[LAK on r²SCAN geometries] amorphous InGaZnO4 quenched at 270 K/ps, O atom (bonded to 2 In and 1 Ga; to 3 In and 1 Ga without the defect; 3.46 Å from the defect) at interstitial H (charge +1; as a hydroxyl; nearest metals Zn at 2.6 Å, Zn at 2.6 Å, Zn at 2.7 Å, In at 2.9 Å and Ga at 3.1 Å) (remark: such values missed their lab check; a learned potential made the glass): ¹⁷O quadrupole coupling constant (C_Q) = 3.30 MHz
[HSE06 on r²SCAN geometries] amorphous phase of In-Ga-Zn-O with 3:2:1 cation stoichiometry, O atom (bonded to 3 In and 1 Ga; 3.86 Å from the defect) at an O vacancy (charge +2; the missing O was bonded to 4 In; nearest metals In at 2.4 Å, In at 2.6 Å, In at 2.6 Å, In at 2.7 Å and Ga at 3.8 Å) (remark: such values missed their lab check; a learned potential made the glass): ¹⁷O quadrupole coupling constant (C_Q) = -2.84 MHz
[LAK on r²SCAN geometries] Ga2O3 in the amorphous state, O atom (bonded to 3 Ga; 2.86 Å from the defect) at interstitial H (charge -1; as H on metal; nearest metals Ga at 1.6 Å, Ga at 2.4 Å, Ga at 2.6 Å, Ga at 2.9 Å and Ga at 2.9 Å) (remark: such values missed their lab check; a learned potential made the glass; the structure isn't a minimum in HSE06; usually not the lowest form at this charge): ¹⁷O quadrupole coupling constant (C_Q) = 3.04 MHz
[r2SCAN] amorphous phase of In-Ga-Zn-O with 2:1:1 cation stoichiometry, O atom (bonded to 3 In at 2.07 to 2.15 Å), defect-free, melt-quenched sample 1 (remark: such values missed their lab check; a learned potential made the glass; the sign means little, as η is near 1): ¹⁷O quadrupole coupling constant (C_Q) = -5.16 MHz, EFG asymmetry parameter η = 0.91